First-principles data

At the r2SCAN level, Ho2CuGe4O12 in P-1 shows a bulk/shear modulus ratio of 2.28, a longitudinal acoustic velocity of 5.28 km s⁻¹, a sound velocity vT (shear mode) of 2.77 km s⁻¹, an average acoustic velocity of 3.10 km s⁻¹, a Debye temperature of 392 K and a lower limit of lattice thermal conductivity of 1.1 W/(m K).

According to r²SCAN+rVV10, AgCoTe2 in R-3m (remark: metallic, and in good metals electrons carry most of the heat) has a bulk/shear modulus ratio of 4.48, a longitudinal acoustic velocity of 3.40 km s⁻¹, a sound velocity vT (shear mode) of 1.41 km s⁻¹, an average acoustic velocity of 1.59 km s⁻¹, a Debye temperature of 164 K and a lower limit of lattice thermal conductivity of 0.41 W/(m K).

At the r2SCAN level, Co₁₆Nb₆Si₇ in Fm-3m (remark: metallic, and in good metals electrons carry most of the heat) shows a bulk/shear modulus ratio of 1.72, a longitudinal acoustic velocity of 7.09 km s⁻¹, a sound velocity vT (shear mode) of 4.06 km s⁻¹, an average acoustic velocity of 4.51 km s⁻¹, a Debye temperature of 587 K and a lower limit of lattice thermal conductivity of 1.6 W/(m K).

At the r2SCAN level, CaNb2O6 in P-31m shows a bulk/shear modulus ratio of 2.17, a longitudinal acoustic velocity of 6.38 km s⁻¹, a sound velocity vT (shear mode) of 3.41 km s⁻¹, an average acoustic velocity of 3.81 km s⁻¹, a Debye temperature of 479 K and a lower limit of lattice thermal conductivity of 1.3 W/(m K).